crystal & case & functional & remark & result \\
\hline
a-In–Ga–Zn–O with cation ratio In:Ga:Zn = 1:3:6 & O atom (bonded to 1 Ga and 2 Zn; 3.22 Å from the defect) at an O vacancy (charge 0; the missing O was bonded to 1 Ga and 3 Zn; nearest metals Ga at 1.6 Å, Zn at 1.6 Å, Zn at 2.1 Å, Zn at 2.4 Å and Ga at 3.4 Å) & r²SCAN & such values missed their lab check; a learned potential made the glass & ¹⁷O quadrupolar coupling constant C_Q 4.88 MHz; asymmetry parameter η of the electric field gradient tensor 0.29 \\
amorphous Ga-Zn mixed oxide with a molar Ga-to-Zn ratio of 5:1 & O atom (bonded to 3 Ga; 2.62 Å from the defect) at interstitial H (charge -1; as H on metal; nearest metals Ga at 1.5 Å, Ga at 2.5 Å, Ga at 2.8 Å, Ga at 2.9 Å and Ga at 2.9 Å) & LAK on r2SCAN geometries & such values missed their lab check; a learned potential made the glass; usually not the lowest form at this charge; includes a lasting rearrangement of the glass & ¹⁷O quadrupolar coupling constant C_Q 3.88 MHz \\
amorphous Ga-Zn mixed oxide with a molar Ga-to-Zn ratio of 1:1 & O atom (bonded to 2 Ga and 1 Zn at 1.83 to 1.95 Å), defect-free, quenched sample 8 & r²SCAN & such values missed their lab check; a learned potential made the glass & ¹⁷O quadrupolar coupling constant C_Q 5.64 MHz; asymmetry parameter η of the electric field gradient tensor 0.49 \\
a-In–Ga–Zn–O with cation ratio In:Ga:Zn = 1:2:1 & O atom (bonded to 1 In and 2 Ga; 3.07 Å from the defect) at interstitial H (charge -1; as H on metal; nearest metals Ga at 1.6 Å, Ga at 1.8 Å, Ga at 2.8 Å, In at 3.0 Å and Ga at 3.2 Å) & LAK on r2SCAN geometries & such values missed their lab check; a learned potential made the glass; usually not the lowest form at this charge & ¹⁷O quadrupolar coupling constant C_Q 3.67 MHz \\